## K2SnHfSe4 (P2/m), +2.25% shear strain between [100] and [010]
r2SCAN+SOC results
computed band gap: 0.22 eV